Calculated properties

[DFT (r2SCAN)] NbN (P-6m2), H migration by the interstitial mechanism, at the highest saddle for diffusion in three dimensions, H next to 1 N, host N displaced off the lattice sites (remark: rough, from a coarse k-mesh): trace of the relaxation volume tensor = 4.5 Å3
[DFT (r2SCAN)] wurtzite aluminum nitride, complex of Al-site Ge and N-site O, most favourable atomic arrangement for each defect charge (remark: not checked against measurements): Ω_rel at q = 0 = 5.8 Å3, slope of the defect formation energy versus biaxial strain in the (001) plane (tensile positive) for charge state 0 = -127 meV/%, lowest slope of formation energy vs. tensile strain among defect orientations, uniaxial stress along [100], charge 0 = -76 meV/%, dE_f/dε for uniaxial stress ∥ [100] (ε > 0 in tension, q = 0, max. over orientations) = 17 meV/%